With r²SCAN, we obtain for a (11$\bar{2}$4)-oriented Nb$_2$S$_3$ surface (P6$_3$22) a surface energy per unit area of 1.4 J/m².
With r²SCAN, we obtain for a (102)-oriented MgZr$_2$N$_3$ surface (Pnma) a surface energy per unit area of 1.5 J/m².
With r²SCAN, we obtain for a (001)-oriented B27-TiB surface a surface energy per unit area of 3.0 J/m².
With r2SCAN+rVV10, we obtain for a (210)-oriented VMnP surface (Pnma) a surface energy per unit area of 2.0 J/m².
With r²SCAN, we obtain for the (01-14) surface of Ga23Si2As12P11 (P3m1) (remark: may be polar) a surface energy per unit area of 0.8 J/m².
Calculations on the (101) surface of Li3Ti3Ta5Ir8Si8 (Pmm2) with r²SCAN (remark: may be polar) yield a surface energy per unit area of 2.1 J/m².
With r2SCAN+rVV10, we obtain for a (112)-oriented CsPb surface (I4$_1$/acd) a surface energy per unit area of 0.2 J/m².
Calculations on a (101)-oriented Sc$_5$Pd$_9$ZnSn$_4$ surface (I$\bar{4}$) with r²SCAN yield a surface energy per unit area of 1.4 J/m².
Calculations on a (001)-oriented Mn$_2$Fe$_7$Si$_3$ surface (Cmcm) with r²SCAN yield a surface energy per unit area of 1.9 J/m².
Calculations on the (210) surface of Rh2InGa (Fm-3m) with r²SCAN yield a surface energy per unit area of 1.4 J/m².
Calculations on a (112)-oriented VGa$_2$Al surface (I$\bar{4}$m2) with r2SCAN+rVV10 yield a surface energy per unit area of 1.7 J/m².
With DFT-LDA, we obtain for a (301)-oriented ZrNi$_4$Ge$_2$ surface (P4$_2$/mnm) (spin polarization neglected) a surface energy per unit area of 2.3 J/m².
Calculations on the (001) surface of K2Dy4Cu4S9 (C2/m) (another cut) with r²SCAN yield a surface energy per unit area of 0.5 J/m².
Calculations on a (111)-oriented BaHf$_4$N$_6$ surface (Cmmm) with r²SCAN yield a surface energy per unit area of 1.3 J/m².
Calculations on the (010) surface of TbOs2P (P21/c) with r²SCAN (remark: perhaps lowered by a distortion) yield a surface energy per unit area of 1.5 J/m².
With r2SCAN+rVV10, we obtain for a (130)-oriented Ba$_4$Sr$_2$C$_9$ surface (C2/m) a surface energy per unit area of 0.8 J/m².
Calculations on a (121)-oriented In$_3$AsSe$_3$ surface (Pmn2$_1$) with r2SCAN+rVV10 (remark: perhaps lowered by a distortion) yield a surface energy per unit area of 0.6 J/m².
Calculations on the (100) surface of Ca4PrTb3Al4Te16 (P-1) with r2SCAN+rVV10 yield a surface energy per unit area of 0.5 J/m².
With r²SCAN, we obtain for a (041)-oriented Fe$_2$GeB$_2$ surface (Cmmm) a surface energy per unit area of 0.8 J/m².
With r2SCAN+rVV10, we obtain for the (103) surface of Cs4Mg3Cd3Te8 (I222) a surface energy per unit area of 0.4 J/m².
With r²SCAN, we obtain for a (1$\bar{1}$1)-oriented Na$_8$Al$_6$HSi$_6$O$_{26}$Br surface (P1) a surface energy per unit area of 1.1 J/m².
Calculations on the (111) surface of Si33C31 (P-43m) with r²SCAN (remark: may be polar) yield a surface energy per unit area of 3.6 J/m².
Calculations on a (100)-oriented CrV$_2$O$_5$ surface (Cmcm) with r²SCAN yield a surface energy per unit area of 1.0 J/m².
Calculations on a (121)-oriented fergusonite YNbO$_4$ surface (C2/c) with DFT-LDA yield a surface energy per unit area of 1.3 J/m².